Calculated properties

a-InGaZnO4 (cooling rate 270 K/ps), O atom (bonded to 1 In, 2 Ga and 1 Zn; 3.65 Å from the defect) at interstitial H (charge +1; as a hydroxyl; nearest metals Ga at 2.3 Å, Ga at 2.7 Å, Zn at 2.7 Å, In at 2.8 Å and Zn at 3.0 Å) by r2SCAN meta-GGA (remark: not checked against measurements; a learned potential made the glass; without the cell's charged background, about 0.2 eV higher per unit of positive charge; with the core hole its sign may differ) -> initial-state ΔBE(O 1s) vs. the O mean in the defect-free film -0.28 eV, change in the atom's initial-state O 1s binding energy on introducing the defect 0.06 eV